DFT results

## Ga$_{2}$Al$_{5}$N$_{7}$ (R3m, rhombohedral)
PBEsol results
bulk elastic modulus: 197 GPa

## SbInTe$_{2}$ (R$\bar{3}$m, rhombohedral)
PET-OMAD-S (machine-learned potential) results
atomic volume: 30.5 Å^3/atom

## ReB2-type RuB2 (P63/mmc)
mBEEF results
heat of formation: -0.23 eV/atom

## NbWMo2 (P4/mmm)
PBEsol results
Debye characteristic temperature from elastic data: 413.3 K

## ordered InP$_{0.4}$As$_{0.2}$Sb$_{0.4}$ (R3m, rhombohedral)
r2SCAN results
atomic volume: 29.9 Å^3/atom

## ordered AlP$_{0.25}$As$_{0.5}$Sb$_{0.25}$ (P$\bar{4}$2m, tetragonal), uniaxial strain ε = -1.2% along [110]
r2SCAN results
minimum optical phonon frequency ω$_{min}$ at the Γ point (imaginary modes negative): 91.96 cm⁻¹
mean phonon thermal conductivity κ$_{ph}$ at a temperature of 300 K: 45.45 W m-1 K-1
phonon thermal conductivity perpendicular to the c-axis at 300 K: 44.47 W m-1 K-1
lattice contribution to the c-axis thermal conductivity at 300 K: 47.43 W m-1 K-1
mean phonon thermal conductivity κ$_{ph}$ at 300 K, excluding phonon-isotope scattering: 46.59 W m-1 K-1

## Sr2MnO3 (Immm), on the lattice of Sr2CuO3
LDA results
total magnetic moment per atom: 0.55 Bohr magnetons per atom

## MgPd$_{5}$ (Cmmm, orthorhombic), biaxial ε$_{∥}$ = -1.2%, (001) plane
HSE06 results
DOS near E$_{F}$ (about ±0.2 eV): 0.573 states/eV per atom
E$_{strained}$ − E$_{unstrained}$: 1.666 meV/atom
mean in-plane stress σ$_{∥}$ (positive = tensile): -1.538 GPa

## CdZn3S3Se (R3m), +1.5% shear strain between [0001] and [11-20]
B3PW91 results
calculated electronic band gap: 2.64 eV

## Ta$_{6}$PtAg (Pm$\bar{3}$, cubic)
mBEEF results
heat of formation: -0.14 eV/atom

## TiPt$_{5}$ (Cmmm, orthorhombic)
PBEsol+DMFT results
largest screened d-shell local moment in the paramagnetic phase: 0.040 μ_B
instantaneous d-shell moment (maximum over sites): 1.545 μ_B
m*/m$_{band}$: 1.016

## ordered In$_{0.6}$Ga$_{0.2}$Al$_{0.2}$Sb (Imm2, orthorhombic)
r2SCAN results
conduction-band effective mass: 0.03 mₑ